First-principles data

According to r2SCAN+rVV10, the band of the O-H stretch of OH bonded to Hf (the highest in wavenumber of 3 such; one mode per cell) at the reacting site after the step O-Hf(NEtMe)(OH)2* + H2O → O-Hf(OH)3* + HNEtMe (earlier: Hf(NEtMe)4 binds at O-H and loses NEtMe as HNEtMe, then H2O replaces the grafted group's NEtMe with OH, releasing HNEtMe (twice)) on α-cristobalite SiO2(101) with 4.9 single silanols per nm² (1.6 nm² cell) (remark: such values missed their lab check in r2SCAN+rVV10; the product may have lower forms) has a harmonic wavenumber of 3927 cm-1, an anharmonic wavenumber (Morse estimate) of 3742 cm-1 and a harmonic wavenumber with D in place of H of 2863 cm-1.